Simulation summary

## Ruddlesden–Popper Sr3Ti2O7
r²SCAN results
theoretical density: 5.05 g/cm³
energy relative to the most stable decomposition products: -2 meV atom⁻¹
atomisation energy per atom: 6.28 eV per atom

## SrZn2As2 in P-3m1
r²SCAN results
theoretical density: 5.47 g/cm³
energy relative to the most stable decomposition products: -91 meV atom⁻¹
atomisation energy per atom: 2.91 eV per atom

## CuZnO2 in P42/mmc, tetragonal
r²SCAN+U results
theoretical density: 5.89 g/cm³
energy relative to the most stable decomposition products: 45 meV atom⁻¹

## CaCoTi2O6 in R3, rhombohedral
r²SCAN+U results
theoretical density: 4.32 g/cm³
energy relative to the most stable decomposition products: 26 meV atom⁻¹

## Hf3Al2Ge2 in Immm, orthorhombic
GGA-PBEsol results
theoretical density: 9.80 g/cm³
energy relative to the most stable decomposition products: 145 meV atom⁻¹
Fermi-level density of states: 0.32 per eV per atom

## ZnGa2SiN4 in I-42m, tetragonal
r²SCAN results
theoretical density: 5.56 g/cm³
energy relative to the most stable decomposition products: 11 meV atom⁻¹
atomisation energy per atom: 4.67 eV per atom

## HgCd2BeTe4 in I-42m
r²SCAN+rVV10 results
theoretical density: 6.32 g/cm³
energy relative to the most stable decomposition products: 16 meV atom⁻¹
atomisation energy per atom: 2.56 eV per atom

## DyMg2S3 in P-3m1, trigonal
r²SCAN+rVV10 results
theoretical density: 4.58 g/cm³
energy relative to the most stable decomposition products: 74 meV atom⁻¹
Fermi-level density of states: 0.19 per eV per atom

## Ta8WRe3Au12 in P4mm, tetragonal
r²SCAN results
theoretical density: 18.28 g/cm³
energy relative to the most stable decomposition products: 42 meV atom⁻¹
atomisation energy per atom: 5.79 eV per atom
Fermi-level density of states: 0.32 per eV per atom

## MgF2 in Pnma, orthorhombic
r²SCAN+U results
theoretical density: 2.97 g/cm³
experiment: MgF2 (P42/mnm): density 3.18 g/cm³ (Irtran-1)

## KHgSb in P63/mmc, hexagonal
r²SCAN+rVV10 results
theoretical density: 5.99 g/cm³
energy relative to the most stable decomposition products: -53 meV atom⁻¹
atomisation energy per atom: 1.93 eV per atom
Fermi-level density of states: 0.03 per eV per atom

## Ga3N2O2F11 in C2/c, monoclinic
r²SCAN+rVV10 results
theoretical density: 3.75 g/cm³
energy relative to the most stable decomposition products: -12 meV atom⁻¹
atomisation energy per atom: 4.04 eV per atom